| crystal | case | method | remark | result |
|---|---|---|---|---|
| CH4 adsorbed on bare α-quartz SiO2(0001) with siloxane-bridge termination | undissociated, 0.70 molecules/nm² | rev-vdW-DF2//r2SCAN+rVV10 | not checked against measurements | adsorption energy (negative if bound) -0.12 eV |
| HfCp(NMe2)3 adsorbed on bare MgO(100) | undissociated, 0.71 molecules/nm² | r2SCAN+rVV10 | not checked against measurements | adsorption energy (negative if bound) -0.95 eV |
| EtSH adsorbed on amorphous HfO2 with 6.7 OH per nm² | undissociated, 0.84 molecules/nm² | r2SCAN+rVV10 | not checked against measurements; one small patch, and a learned potential made the glass | adsorption energy (negative if bound) -0.96 eV |
| N,N'-dimethyl-2,4-pentanediimine (enamine) adsorbed on hydroxylated α-Al2O3(0001), with 15.3 bridging OH per nm² | undissociated, 0.73 molecules/nm² | r2SCAN+rVV10 | not checked against measurements | adsorption energy (negative if bound) -1.07 eV |
| C6H6 adsorbed on CN-precovered Mo(110) with 4.5 CN per nm² | 1.12 nm² surface supercell | r2SCAN+rVV10//rev-vdW-DF2 | the same calculation in rev-vdW-DF2 missed its lab check on clean surfaces; the layer rearranges into a higher form than its reference, and a lower one may exist | adsorption energy (negative if bound) -2.11 eV; change in adsorption energy from the clean surface (positive if weaker) 0.69 eV |
| H2O on hydroxylated monoclinic ZrO2(001) with 7.5 bridging OH per nm² | undissociated, 0.93 molecules/nm² | ωB97M-V//r2SCAN+rVV10 | not checked against measurements | adsorption energy (negative if bound) -0.91 eV |
| B2H6 adsorbed on hydroxylated bixbyite Y2O3(111), with 3.1 bridging OH per nm² | coverage 0.52 per nm², intact | HSE06-D3//r2SCAN+rVV10 | not checked against measurements; at best metastable, as a reacted form is lower in r2SCAN+rVV10 | adsorption energy (negative if bound) -0.58 eV |
| AlH3(N(CH3)3) adsorbed on Al/Ni-terminated NiAl(110) precovered with 1.2 iPr-amd per nm² | 1.64 nm² cell, iPr-amd: N,N'-diisopropylacetamidinate | rev-vdW-DF2 | this method missed its lab check on clean surfaces | adsorption energy (negative if bound) -1.63 eV |
| cyclo[CH2CH2CH2CH2CH2] adsorbed on Al-terminated RuAl(100) | - | r2SCAN+rVV10//rev-vdW-DF2 | the same calculation in rev-vdW-DF2 missed its lab check | adsorption energy (negative if bound) -0.41 eV; formation energy (against CH4(g) and H2(g)) 3.52 eV |
| CHF3 adsorbate on a bare β-Ga2O3(010) slab | undissociated, 0.73 molecules/nm² | HSE06-D3//r2SCAN+rVV10 | not checked against measurements; the surface is metastable, as it has a lower form | adsorption energy (negative if bound) -0.52 eV |
| CO adsorbed on the Ru(10-15) surface precovered with 14.8 × 10^14 O atoms/cm² | 1.35 nm² surface supercell | r2SCAN+rVV10//rev-vdW-DF2 | the same calculation in rev-vdW-DF2 missed its lab check on clean surfaces; the search may have missed a lower arrangement of the layer | adsorption energy (negative if bound) -1.48 eV; change in adsorption energy from the clean surface (positive if weaker) 0.93 eV |
| AsH3 on H-terminated 4H-SiC(0001), all top-layer Si dangling bonds capped by H | undissociated, 1.02 molecules/nm² | RPBE-D3//r2SCAN+rVV10 | not checked against measurements | adsorption energy (negative if bound) -0.16 eV |
| GeH4 on Si(100)-(2×1) with each dimer atom capped by a single F | undissociated, 0.85 molecules/nm² | r2SCAN+rVV10 | not checked against measurements | adsorption energy (negative if bound) -0.24 eV |
| NMe3 adsorbed on amorphous Si3N4 with 4.3 NH2 and 4.3 NH per nm² | undissociated, 0.86 molecules/nm² | rev-vdW-DF2//r2SCAN+rVV10 | not checked against measurements; one small patch, and a learned potential made the glass; the surface is metastable, as it has a lower form | adsorption energy (negative if bound) -0.50 eV |
| Pt(MeCp)Me3 adsorbed on bare Pt(111) | undissociated, 0.94 molecules/nm² | rev-vdW-DF2 | the same calculation in r2SCAN+rVV10 missed its lab check; partly dissociated, with a bond stretched by over 18% | adsorption energy (negative if bound) -1.30 eV |
| otherwise bare InP(110) slab with adsorbed InMe3 | undissociated, 0.68 molecules/nm² | ωB97M-V//r2SCAN+rVV10 | the same calculation in r2SCAN+rVV10 missed its lab check; partly dissociated, with a bond stretched by over 18%; at best metastable, as a reacted form is lower in r2SCAN+rVV10 | adsorption energy (negative if bound) -1.44 eV |
| CH4 on GaN(0001) with 75% of top Ga sites capped by OH and 25% by H2O | undissociated, 0.95 molecules/nm² | HSE06-D3//r2SCAN+rVV10 | not checked against measurements; the slab has an unscreened polarization field; the surface is metastable, as it has a lower form | adsorption energy (negative if bound) -0.16 eV |
| CH3OH on the Si-terminated (111) surface of CoSi2 | - | rev-vdW-DF2 | this method missed its lab check | adsorption energy (negative if bound) -0.56 eV; formation energy (against CH4(g), H2O(g) and H2(g)) 0.62 eV |
| HF adsorbed on graphite(0001) | coverage 0.77 per nm², intact | RPBE-D3//r2SCAN+rVV10 | not checked against measurements | adsorption energy (negative if bound) -0.16 eV |
| CF2 on Ge(100)-(2×1) bearing an OH–H pair on every dimer in the same-side (non-alternating) arrangement along the row | undissociated, 0.78 molecules/nm² | ωB97M-V//r2SCAN+rVV10 | not checked against measurements; at best metastable, as a reacted form is lower in r2SCAN+rVV10 | adsorption energy (negative if bound) -0.37 eV |
| adsorbed Zn(C2H5)F on Rh(111) | - | rev-vdW-DF2 | this method missed its lab check; some starts fell apart, so it may be short-lived | adsorption energy (negative if bound) -1.29 eV; formation energy (against Zn(s), CH4(g), HF(g) and H2(g)) 0.47 eV |
| AlMe2Cl adsorbed on AlN(0001), with OH on three in four of the top Al atoms and H2O on the rest | coverage 1.00 per nm², intact | r2SCAN+rVV10 | not checked against measurements; the slab has an unscreened polarization field; counts from the monomer, though the vapour can be largely dimers; the surface is metastable, as it has a lower form | adsorption energy (negative if bound) -1.79 eV |
| SiCl2F2 adsorbed on Si-terminated tetragonal WSi2(112) | - | optB88-vdW//rev-vdW-DF2 | the same calculation in rev-vdW-DF2 missed its lab check | adsorption energy (negative if bound) -0.42 eV; formation energy (against HF(g), SiH4(g), HCl(g) and H2(g)) -4.71 eV |
| iPrNH2 adsorbed on bare Cu(111) | undissociated, 1.14 molecules/nm² | rev-vdW-DF2 | the same calculation in r2SCAN+rVV10 missed its lab check | adsorption energy (negative if bound) -0.90 eV |